Calculated properties

Formula; System; Functional; Remark; Result
gaseous RuBr2; name: ruthenium dibromide; ωB97X-D3(BJ); -; "centre-to-ligand Ru–Br distance 2.370 Å; bond angle ∠(Br–Ru–Br) 180 deg"
gaseous RuBr; -; PBE0-D3(BJ); spin-orbit coupling is treated only roughly; "Ru-Br internuclear separation (center-ligand) 2.391 Å; q_IAO of the central Ru 0.48 e; atoms-in-molecules (AIM) charge of the central Ru atom 0.51 e"
gaseous RuBr2(CO)3⁻; doublet, anion of: dibromotricarbonylruthenium; ωB97X-D3(BJ); -; "centre-to-ligand Ru–Br distance 2.546 Å; shortest center-to-ligand Ru-C distance 1.869 Å; max. central atom-ligand distance d(Ru-C) 1.930 Å; bond angle ∠(Br–Ru–Br) 92 deg; minimum bond angle θ(Br–Ru–C) 86 deg; maximum Br–Ru–C valence angle 165 deg"